Crystal; Space group; Case; Theory; Remark; Volume [Å³ per atom]
Sc6Se5; C2/m; -; PET-MAD-S 1.6 (machine-learned potential); -; 21.1
Ba3 Nb2 O9 Sn1; P3̄m1; +2% biaxial strain in the (10-10) plane; SevenNet-0 (machine-learned potential); doubtful: this method may have relaxed the cell to another structure than the given one; 15.6
N1 Ti2 Zn1; P6₃/mmc; -; CHGNet 0.3.0 (machine-learned potential); -; 13.2
C1 Pb1 Ta3; Cmcm; -; vdW-DF; -; 18.1
Ca8Rh; Fm-3m; -; mBEEF; -; 40.6
Mo3 Se8 Ta1; P6̄m2; -; rev-vdW-DF2; -; 20.9
O4 Sr3 Zn1; Amm2; -; r2SCAN; doubtful: two programs disagree under PBEsol; 19.4
Al1 Cu2 Pt2 Ti3; Pmm2; -; PET-OMat-S (machine-learned potential); -; 15.1
C1 Ga1 Mn1 W1; P6̄m2; -; PET-OMat-S (machine-learned potential); -; 12.3
As3 Nb1 Sc2; I4/mmm; -; PET-OMat-S (machine-learned potential); -; 19.7
Ru1 Ti3; Fm3̄m; at 7.5 GPa; AM05; -; 14.3
Mo5 Ta3; Imm2; -; MACE-MPA-0 (machine-learned potential); -; 16.5
FeNiPt6; I4/mmm; -; r2SCAN; -; 14.4
Mg1 O4 Sr1; C2; -; PBEsol; -; 12.1
Br6 K2 Ta1; Fm3̄m; -; r2SCAN; -; 31.9
Hf1 Ni1 O6 Sr2; P4/mmm; -0.75% biaxial strain in the (110) plane; PBEsol; -; 12.3